Simulation summary

Task: estimate the r2SCAN result for In2Ag2Ba (Pnma, #62).
Answer: avg. Bader charge (Ba) 1.27 e, avg. Bader charge (Ag) -0.63 e and avg. Bader charge (In) -0.01 e

Q: What does r2SCAN give for RuRaF6 (R-3m, #166)?
A: The EFG tensor eigenvalue Vzz for F is 13.3 ×10²¹ V/m² and the asymmetry parameter of the electric field gradient at F is 0.08.

Q: What does r2SCAN+rVV10 give for MgAgKS2 (P2/c, #13)?
A: The average volume per atom is 24.5 Å3/atom.

Task: estimate the r2SCAN+rVV10 result for Tl5Nb2S4Cl9 (Immm).
Answer: n-type DOS effective mass 3.6 m0, effective density of states in the conduction band at 300 K 1.7e+20 cm⁻³, energy offset of the second conduction band from the first 0.34 eV, mh* 2.3 m0, m*_DOS,h 6.7 m0 and effective DOS Nv (T = 300 K) 4.3e+20 cm⁻³

Task: estimate the r2SCAN result for GaZn2Fe (I4/mmm, #139).
Answer: perceptual lightness L* 81, CIELAB a* -2, CIELAB yellow-blue coordinate b* -4 and CIE 1976 a,b chroma 4

Task: estimate the r2SCAN result for RuPS (P21/c).
Answer: electron effective mass 1.30 m0

Q: What does r2SCAN give for La2SbO2 (I4/mmm)?
A: The volume-normalized absorption cross section of a small nanosphere in water (400–700 nm) is 4.4 μm²/μm³ and the volume-normalized absorption cross section of a small nanosphere in water (700–1350 nm) is 29 μm²/μm³.

Q: What does r2SCAN with spin–orbit coupling give for C12H17OP (P21, #4)?
A: The valence-band spin-splitting energy is 0.00 meV and the CB spin splitting is 0.00 meV.

Task: estimate the r2SCAN result for CuNi2Zr (Pmmn, #59).
Answer: elastic shear modulus 54.9 GPa, Young modulus 149 GPa, Poisson coefficient 0.36, theoretical density 8.50 g/cc, modulus of hydrostatic compression 171 GPa and universal anisotropy 0.32

Q: What does r2SCAN+U+rVV10 shifted to the HSE06 gap give for (NH4)2Co[B6O7(OH)6]2·4H2O (P-1, #2)?
A: The index of refraction at 589 nm along a principal axis tilted 38° from a is 1.50, the refractive index at 589 nm at 27° to the c axis is 1.56 and the real part of the refractive index at 589 nm with the electric field 35° off the b axis is 1.56.

Q: What does r2SCAN+rVV10 give for barium hexachloroplatinate (BaPtCl6) (R-3m, #166)?
A: The calculated direct band gap is 1.74 eV and the calculated band gap with SOC is 1.72 eV.

Task: estimate the r2SCAN result for ZnRh5Nb4 (P4/mmm, #123).
Answer: elastic constant C11 344 GPa, elastic constant C12 144 GPa, elastic constant C13 184 GPa, elastic constant C33 332 GPa, elastic constant C44 105 GPa and elastic constant C66 46.0 GPa

Q: What does r2SCAN give for VCrRbS3 (P21/m, #11)?
A: The energy separation to the next valence band of the same spin is 0.05 eV.

Task: estimate the r2SCAN+U+rVV10 result for WAg3Cl8 (C222, #21).
Answer: electron effective mass 2.50 m0

Q: What does HSE06 give for InMnSrCl5 (C2/c, #15)?
A: The max. abs. magnetic moment per Mn atom (within atomic spheres) is 4.36 μ_B.

Q: What does r2SCAN give for Ga4Zn3PdBa2 (P-4m2, #115)?
A: The ε2^inter(0.5 eV) is 68, the ε2^inter(0.75 eV) is 38, the ε2^inter(1 eV) is 28, the ε2^inter(1.25 eV) is 31, the ε2^inter(1.5 eV) is 27 and the ε2^inter(2 eV) is 15.